DFT results

When ScZrSnC (P-3m1) is calculated with GGA-PBEsol, the bulk modulus is 118 GPa. We ran GGA-PBEsol on SnRbH (P21/m, #11) and found that its bulk modulus is 14 GPa. When V2MgBr6 (C2/m, #12) is calculated with rVV10 (remark: not the ground state), the bulk modulus is 25 GPa. When Sc4S4TeSe (C2/m, #12) is calculated with GGA-PBEsol, the bulk modulus is 56 GPa.